Simulation summary

Hf5MoSi4 (space group No. 83), neutral native hafnium interstitial, 30-atom cell, from the pure elements
functional: PET-MAD-S 1.6 (machine-learned potential)
formation energy E_f: 4.59 eV

ullmannite-type IrBiSe
functional: TASK
strong-absorption onset (α = 10 μm⁻¹): 1.585 eV
spectral reflectance at 589 nm: 54.75 %
RI at 589 nm: 5.572
extinction coefficient at 589 nm: 2.464
RI at 193 nm: 1.776
extinction coefficient at 193 nm: 2.343

KLaTi2O6 (space group No. 44), barium substitutional on lanthanum, 1 in 4
functional: DFT (PBEsol)
remark: doubtful: the moment doesn't fit the electron count, so bands are partly filled on this k-mesh
net μ_spin per cell: 0.580 μ_B
maximum spin magnetic moment on a single atom: 0.037 μ_B

GdLuO3(001) surface (space group No. 62), 5.6 Å film
functional: HISS
E_vac − E_CBM: 2.07 eV